DFT results

one S atom replacing C in the vicinity of the SiO$_{2}$/4H-SiC(11-20) interface, interface 1, depth 2.2 Å on the 4H-SiC side; hybrid DFT (HSE06) (remark: one site in one model; shallow levels aren't counted); lowest-formation-energy charge state with the Fermi level at the valence band edge of 4H-SiC: 1 e; lowest-formation-energy charge state at the 4H-SiC conduction band minimum: 0.00 e